[HSEsol] Y₄Mg₃In₁₄Sn₃N₂₄ (P3, #143): crystallographic density D_x = 6.39 g/cm³, ΔE vs. competing phases = 51 meV per atom